Simulation summary

monoclinic Y$_6$ZnSe$_5$ in C2/m, neutral selenium-site vacancy (V$_{\mathrm{Se}}$) (site 3 of 3), supercell size: 36 atoms, reference: pure elements
functional: PET-OMat-S (machine-learned potential)
formation energy E$_f$: 4.00 eV

orthorhombic Nb$_3$V$_5$ in Cmmm
functional: HSE06
remark: doubtful: it includes the strain energy of another functional's geometry
ΔH$_f$: 0.01 eV/atom

Cd3SSeTe in #44
functional: Stillinger-Weber (force field)
average volume per atom: 28.6 Å^3/atom

cubic TiTaCr$_4$ in F-43m, hafnium on the titanium site (Hf$_{\mathrm{Ti}}$), 1 in every 4 substituted
functional: PBEsol
DOS near E$_F$ (about ±0.4 eV): 0.770 states/eV per atom

orthorhombic Sr$_2$MgSb$_2$ (100) surface in Cmc2$_1$, d$_{slab}$ = 9.5 Å
functional: HSE06
calculated band gap E$_g$: 1.07 eV

orthorhombic La$_3$YBi$_4$ in Cmmm
functional: PBEsol
calculated band gap E$_g$: 0.00 eV

hexagonal strontium nickelate (SrNiO$_3$) in P6$_3$mc, (10-10) facet, d$_{slab}$ = 18.5 Å
functional: r2SCAN+rVV10
ionisation energy: 4.49 eV

TiFe$_2$Rh, (110)-cut slab, about 8 Å thick, with osmium in place of the outermost iron
functional: MS-B86bl
magnetic moment: 0.73 μB/atom

rhombohedral Mg$_2$AgO$_6$I in R3, neutral silver-site vacancy (V$_{\mathrm{Ag}}$), 40-atom simulation cell
functional: TM
calculated largest spacing between adjacent energy levels near the Fermi level: 1.219 eV
calculated E$_{LUMO}$ − E$_{HOMO}$: 0.000 eV

orthorhombic Cd$_4$SSe$_2$Te in Amm2, phosphorus on the sulfur site (P$_{\mathrm{S}}$), 1 in every 4 substituted
functional: HSE06
calculated largest spacing between adjacent energy levels near the Fermi level: 1.161 eV
calculated E$_{LUMO}$ − E$_{HOMO}$: 0.000 eV

ZrMo2VS8 in Pmm2, As substituting for S (next to 2 Mo and 1 V), 1 in 16
functional: LDA
remark: doubtful: it includes the strain energy of another functional's geometry
substitution energy E$_{sub}$: 1.85 eV

ordered chalcopyrite zinc tin phosphide, boron on the tin site (B$_{\mathrm{Sn}}$), 1 in every 10 substituted
functional: PBEsol
calculated largest spacing between adjacent energy levels near the Fermi level: 0.984 eV
calculated E$_{LUMO}$ − E$_{HOMO}$: 0.000 eV
measured: undoped ZnSnP2 (I-42d): band gap = 1.66 eV

tetragonal TiNbZn$_2$ in P4/mmm, neutral nitrogen interstitial (N$_{\mathrm{i}}$), 32-atom simulation cell
functional: HSEsol
DOS near E$_F$ (about ±0.4 eV): 0.440 states/eV per atom

rhombohedral CdZn$_6$Se$_3$Te$_4$ in R3m, neutral antisite tellurium on the selenium sublattice (Te$_{\mathrm{Se}}$) (site 1 of 3), supercell size: 42 atoms, reference: pure elements
functional: HSE06
formation energy E$_f$: 0.39 eV

BaAgAuSnSe4 in C2, neutral Ag interstitial, 32-atom cell
functional: HSE06
calculated largest spacing between adjacent energy levels near the Fermi level: 0.336 eV
calculated E$_{LUMO}$ − E$_{HOMO}$: 0.000 eV

cubic MgScNi$_4$ in F-43m, neutral antisite magnesium on the nickel sublattice (Mg$_{\mathrm{Ni}}$), supercell size: 24 atoms, reference: pure elements
functional: LDA
remark: doubtful: it includes the strain energy of another functional's geometry
formation energy E$_f$: 0.80 eV

AlB2-type scandium diboride (10-11) surface, d$_{slab}$ = 4.3 Å
functional: r²SCAN
electron work function: 3.58 eV
measured: ScB2 (P6/mmm): work function = 2.9 eV (298 K)

tetragonal Ti$_8$GaC$_4$ in I4/m, zirconium on the titanium site (Zr$_{\mathrm{Ti}}$) (site 2 of 2), with 6.25% zirconium
functional: r²SCAN
cell length a: 10.61 Å
unit-cell edge length c: 3.125 Å
⟨d⟩ from the doped site to its 3 NNs: 2.260 Å
ΔV/V (per-atom volumes): 1.581 %

Mg2C in Fm-3m
functional: r²SCAN
average volume per atom: 13.3 Å^3/atom

MgNbPd6 in P4/mmm, Sc substituting for Nb, 1 in 4
functional: r²SCAN
DOS near E$_F$ (about ±0.4 eV): 0.609 states/eV per atom

tetragonal manganese gallate (MnGa$_2$O$_4$) in I-4, iron on the manganese site (Fe$_{\mathrm{Mn}}$), 1 in every 5 substituted
functional: HSE06
calculated E$_{LUMO}$ − E$_{HOMO}$: 1.616 eV
M$_{tot}$ per cell: 24 Bohr magnetons
maximum local spin moment: 4.298 Bohr magnetons

monoclinic strontium pyroniobate (Sr$_2$Nb$_2$O$_7$) in C2/m, (110) facet, d$_{slab}$ = 11.2 Å
functional: HSE03
EA: 1.57 eV

tetragonal Pt$_8$Ge (100) surface in I4/mmm, d$_{slab}$ = 16.5 Å
functional: MACE-MPA-0 (machine-learned potential)
surface energy γ: 1.60 J/m^2

tetragonal WPtAl in I-4m2, neutral carbon interstitial (C$_{\mathrm{i}}$), supercell size: 24 atoms, reference: pure elements
functional: MACE-MPA-0 (machine-learned potential)
formation energy E$_f$: 0.67 eV